DFT results

compound & space group & case & functional & remark & result \\
\hline
copper indium germanide Cu9In2Ge & P4/mmm & -1% biaxial strain in the (110) plane & r2SCAN meta-GGA & - & lattice parameter a 3.769 Å; lattice parameter c 11.13 Å; ρ 9.182 g/cm3; ⟨dNN⟩ 2.598 Å; minimum first-shell coordination distance d_min of In 2.640 Å; first-shell In bond distance (max.) 2.702 Å \\
intermetallic V2WMn2 & R-3m & - & LAK & - & density of states N(E) averaged over approximately EF ± 0.2 eV 0.762 states/eV per atom \\
strontium palladium zinc silicide Sr2Pd4ZnSi3 & P-4m2 & - & SevenNet-0 (machine-learned potential) & - & Voigt–Reuss–Hill shear modulus 20.96 GPa; Young's modulus (Voigt–Reuss–Hill average) 58.49 GPa; second-order elastic constant C11 122.0 GPa; second-order elastic constant C12 65.20 GPa; second-order elastic constant C13 86.06 GPa; second-order elastic constant C33 128.0 GPa \\
AlB2N2Sb & Imm2 & - & DFT (PBEsol) & - & volume 15.4 A^3/atom \\
intermetallic Ca5PdCu4 & P4/mmm & - & PET-OMAD-S (machine-learned potential) & without LO-TO splitting & maximum zone-center phonon frequency (no LO-TO splitting) 216 1/cm \\
C20H20S2 & P-1 & at 1 GPa & GW (G₀W₀@HSE06) & - & theoretical band gap Eg 4.62 eV \\
cesium indium chloride CsInCl3 & R-3 & - & DFT (PBEsol) & - & ρ 3.681 g/cm3; ⟨dNN⟩ 2.777 Å; lattice parameter a 7.763 Å; lattice parameter c 18.37 Å; mean Cl-site bond distance (CN = 2) 2.735 Å \\
intermetallic NbV4Rh & F-43m & +3% uniaxial strain along [001], other dimensions held & r2SCAN meta-GGA & - & ⟨dNN⟩ 2.611 Å; minimum first-shell coordination distance d_min of Rh 2.906 Å; first-shell Rh bond distance (max.) 3.057 Å \\
barium bismuth bromide Ba2BiBr & R-3m & - & WC & - & harmonic mean of the directional hole effective masses 0.454 m₀ \\
BaSr3Sc2O6 & C2 & - & SevenNet-l3i5 (machine-learned potential) & - & ΔHf -2.64 eV atom⁻¹ \\
KNa2PO4 & I-42m & - & MACE-MPA-0 (machine-learned potential) & - & Voigt–Reuss–Hill shear modulus 22.68 GPa; Young's modulus (Voigt–Reuss–Hill average) 58.15 GPa; second-order elastic constant C11 103.5 GPa; second-order elastic constant C12 17.60 GPa; second-order elastic constant C13 35.66 GPa; second-order elastic constant C33 42.97 GPa \\
indium bismuth selenide InBiSe2 & Pm & - & r2SCAN meta-GGA & - & density of states N(E) averaged over approximately EF ± 0.4 eV 0.364 states/eV per atom; energy difference ΔE with respect to the R3m arrangement having 40% dissimilar-atom pairs 74.73 meV/atom \\
BeMg3S4 & I-42m & - & DFT (PBEsol) & - & harmonic mean of the directional hole effective masses 0.627 m₀; Voigt–Reuss–Hill shear modulus 24.71 GPa; Young's modulus (Voigt–Reuss–Hill average) 65.96 GPa; second-order elastic constant C11 87.77 GPa; second-order elastic constant C12 55.82 GPa \\
intermetallic FeIr4 & C2/m & - & HSE06 hybrid DFT & - & magnetization M 0.00 μB/atom \\
C5H9NO6S & P-1 & -1.5% uniaxial strain along [001] & HSE06+D3 & - & theoretical min. direct gap 4.611 eV; energy relative to the unstrained structure 0.295 meV/atom; tension-positive uniaxial stress -0.502 GPa \\
intermetallic Co2Pt2NiAl5 & Amm2 & +1.2% uniaxial strain along [010] & DFT (PBEsol) & - & density of states N(E) averaged over approximately EF ± 0.2 eV 0.497 states/eV per atom; degree of spin polarisation around EF 8.51 %; energy relative to the unstrained structure 0.338 meV/atom; tension-positive uniaxial stress 0.948 GPa \\